DFT results

Calculations on Co2Ni (C2/c) with DFT-r2SCAN yield a volume of 11 Å³ per atom.

Calculations on RbCrF6 (R-3) with DFT-r2SCAN yield a formation energy of -2.7 eV per atom.